DFT results

Formula, Symmetry, Case, Method, Calculated bandgap [eV]
Ge₂SnS₃, No. 164, -, DFT (r2SCAN), 0.0
Co5Al, P4/mmm, on the lattice of Pt5Al, HISS, 0.0